When CoZrF6 (R-3m) is calculated with r2SCAN+U, the largest atomic moment is 2.66 μB, the magnetisation is 0.00 T and the lead of parallel spins over the best other order is -1 meV per magnetic atom.
We ran hybrid DFT (HSE06) on CsBaBi (P-62m) and found that its calculated band gap is 0.7 eV.
We ran DFT (r2SCAN) on perovskite cesium calcium fluoride and found that its volume is 18 Å³ per atom.
We ran hybrid DFT (HSE06) on Cs2GeS4 (C2/m) and found that its calculated band gap is 3.4 eV.
When potassium scandium sulfide (KScS2) (R-3m) is calculated with DFT (r2SCAN), the energy to give off solid S is 3.92 eV per atom and the mass that the first step gives off as S is 21.6 %.
When CsAgTe (Pnma) is calculated with DFT (r2SCAN), the density is 4.89 g/cm³ and the cohesive energy is 2.67 eV/atom.
We ran r2SCAN+U on PbCoO(PO4) (C2/c) and found that its formation energy is -1.9 eV per atom.
We ran DFT (r2SCAN) on calcium yttrium manganese germanide (CaYMnGe2) (Cmcm) and found that its energy above competing phases is 47 meV/atom.